DFT results

| Crystal | Space group | Case | Functional | Remark | Result | experiment |
|---|---|---|---|---|---|---|
| monoclinic ordered Cd₀.₅Zn₀.₅Cl₂ | C2/m, monoclinic | 2D sheet, 1 layer | PBEsol+D3(BJ) | - | calculated direct band gap 4.419 eV | - |
| WTa₂Si₆ | - | thin (001)-oriented layer, about 13 Å thick ({0001} on the underlying hexagonal axes), with Nb for the outermost Ta | revPBE | - | density of states within about 0.2 eV of the Fermi energy 0.533 states/eV per atom | - |
| α-wolfram(111) surface | - | 4.6 Å film | PBEsol | - | E_vac − EF 4.09 eV | work function 4.38 eV ((111) face, thermionic) |
| trigonal caesium hexafluorozirconate (Cs₂ZrF₆) | P3̄m1, trigonal | (101̄0) surface plane, 10.7 Å film | SevenNet-0+D3(BJ) (machine-learned potential) | - | surface energy σ 0.27 J/m^2 | - |
| monoclinic Li₃PSeS₃ | Cm, monoclinic | - | PBE+D4 | - | cell volume per atom 19.8 Å^3/atom | - |
| monoclinic ordered Cs₀.₅Rb₀.₅GaS₂(100) surface | C2, monoclinic | 14.1 Å film | SevenNet-0+D3(BJ) (machine-learned potential) | - | surface energy σ 0.28 J/m^2 | - |
| o-zirconium ruthenium phosphide(010) surface | - | 7.7 Å film | PET-MAD-S 1.6 (machine-learned potential) | - | surface energy σ 2.45 J/m^2 | - |
| orthorhombic ordered Cd₀.₅Zn₀.₅O(010) surface | Pmc2₁, orthorhombic | 12.1 Å film | MACE-MPA-0+D3(BJ) (machine-learned potential) | - | surface energy σ 1.00 J/m^2 | - |
| monoclinic Li₅SbO₅ | C2/m, monoclinic | neutral O-site vacancy (V_O) (site 2 of 3), 33-atom cell | HSE06@PBE | - | calculated maximum bandgap in the neighbourhood of the Fermi energy 2.023 eV; calculated occupied-unoccupied gap 2.023 eV | - |
| TaMoN2 | P-6m2 | - | PBE | - | density of states within about 0.4 eV of the Fermi energy 0.427 states/eV per atom | - |
| tetragonal Co₂Fe₃Mn₃ | P4̄m2, tetragonal | Ag incorporated on the Mn sublattice (Ag_Mn) (next to 4 Fe and 4 Mn), 1 in 12 | PBEsol | doubtful | energy of substitution 1.58 eV | - |
| hexagonal Nb₃Ti₇Si₆ | P6̄2m, hexagonal | Hf incorporated on the Ti sublattice (Hf_Ti) (15-fold site), 1 in 14 | r2SCAN | - | energy of substitution -0.17 eV | - |
| orthorhombic perovskite sodium metaantimonate(100) surface | - | 5.5 Å film | HSE06@PBE | - | valence band maximum below the vacuum level 7.42 eV | - |
| monoclinic GaIn₂As₃ | Cm, monoclinic | - | PET-MAD-S 1.6+D3(BJ) (machine-learned potential) | - | cell volume per atom 26.1 Å^3/atom | - |
| hexagonal ordered GaSe₀.₅S₀.₅ | P6̄m2, hexagonal | neutral Ga-site vacancy (V_Ga) (next to 1 Ga and 3 S), 32-atom cell, from the pure elements | PBE+D3(BJ) | - | defect formation energy 3.23 eV | - |
| monoclinic barium disulfide (BaS₂) | C2/c, monoclinic | (010) surface plane, 4.8 Å film | HSE06@PBE | - | calculated direct band gap 3.117 eV | - |
| orthorhombic Al₂CuAg₂ | Immm, orthorhombic | - | PBE | without LO-TO splitting | highest phonon wavenumber at q = 0 (without LO–TO splitting) 269 cm^-1 | - |
| tetragonal dizirconium silicide (Zr₂Si) | I4/mcm, tetragonal | (101) surface plane, 8.2 Å film | RPBE | - | E_vac − EF 2.78 eV | - |
| monoclinic HfSSe | C2/m, monoclinic | 2D sheet, 2 layers | HSE06@PBE | - | valence band maximum below the vacuum level 6.24 eV | - |
| hcp elemental ruthenium(112̄0) surface | P6₃/mmc, hexagonal | 6.8 Å film | SevenNet-l3i5 (machine-learned potential) | - | surface energy σ 3.29 J/m^2 | - |
| cubic double perovskite barium yttrium niobate | - | - | MACE-MPA-0 (machine-learned potential) | - | ΔEf -3.19 eV per atom | - |
| hexagonal germanium(IV) oxide(0001) surface | - | 9.6 Å film | PBE | - | electron affinity χ 4.81 eV | - |
| Fe3CoPdNi | Amm2 | (010) surface, 3.6 Å film | AM05 | doubtful: it includes the strain energy of another functional's geometry | surface energy σ 2.69 J/m^2 | - |
| chalcopyrite CGSe | - | neutral antisite Cu on the Se sublattice (Cu_Se), 32-atom cell | PBE | doubtful: the moment doesn't fit the electron count, so bands are partly filled on this k-mesh | net μ_spin per cell 0.666 μB; maximum spin magnetic moment on a single atom 0.077 μB | - |
| pyrite-type CdS2 | Pa-3 | (001) surface, 15.7 Å film | PBE+rVV10L | doubtful: it includes the strain energy of another functional's geometry | surface energy σ 0.37 J/m^2 | - |
| monoclinic ordered Ga₀.₇₅Al₀.₂₅P₀.₇₅As₀.₂₅(010) surface | Cm, monoclinic | 7.9 Å film | PET-OMAD-S (machine-learned potential) | - | surface energy σ 0.83 J/m^2 | - |
| rhombohedral ordered In₀.₄Ga₀.₄Al₀.₂Sb(112̄0) surface | R3m, rhombohedral | 9.0 Å film | HSE06 | - | valence band maximum below the vacuum level 4.97 eV | - |
| Sn2Pt2S3Se5 | Pm | sheet, 1 layer | rVV10 | - | ΔEf -0.30 eV per atom | - |
| hexagonal ordered Ta₀.₅Nb₀.₅N(112̄0) surface | P6̄m2, hexagonal | 4.4 Å film | PBEsol | - | avg. NN distance rNN 2.024 Å; slab thickness between the outermost nuclei 2.901 Å; shortest nearest-neighbor distance 1.984 Å | - |
| orthorhombic AlGaNP | Pmm2, orthorhombic | Se incorporated on the P sublattice (Se_P), 1 in 8 | PBE | - | energy of substitution -0.18 eV | - |
| monoclinic Ni₃CoSi₈ | C2/m, monoclinic | neutral Ni-site vacancy (V_Ni) (site 1 of 2), 36-atom cell | PBE | - | average displacement of first-nearest-neighbor atoms away from the defect site -0.118 Å; largest displacement magnitude among host-lattice atoms 0.152 Å | - |
| monoclinic NiMnP₂S₆ | C2, monoclinic | 2D sheet, 1 layer | rev-vdW-DF2 | - | net magnetization 0.70 μB/atom | - |